Calculated properties

crystal	case	functional	fraction of the band's vibrational character from the assigned motion [%]
(101) surface of α-cristobalite SiO2 with 4.9 Q³ silanols/nm²	band of the bend of OH bonded to Si (mixed with the Si-O stretch of OH bonded to Si; motion of the slab's own bonds; 2 modes per cell) at the reacting site before the step O-H* + SiMe2(NMe2)2 → O-SiMe2(NMe2)* + HNMe2, lateral cell size 1.6 nm²	r2SCAN+rVV10	62